Calculated properties

We ran MS2 on In₄Al₂N₄AsP [Cm, No. 8] (remark: doubtful: it includes the strain energy of another functional's geometry) and found that its energy of mixing from In2AlN2P and In2AlN2As in the Cm structure is 3.825 meV/atom.
We ran r2SCAN on a (0001) film of In (about 14 Å thick) and found that its work function is 3.97 eV.
When thortveitite (scandium pyrosilicate) [C2/m, No. 12] is calculated with PBEsol, the shortest distance between two atoms is 1.619 Å.
When a Zr_Sc center in ordered Sc₀.₅Al₀.₅N [R3̄m, No. 166] (in-plane biaxial strain of +2%, (0001) orientation (pseudocubic {111}), 1-in-8 substitution) is calculated with PBEsol, the theoretical widest gap near the Fermi level is 0.230 eV and the theoretical gap between filled and empty levels is 0.000 eV.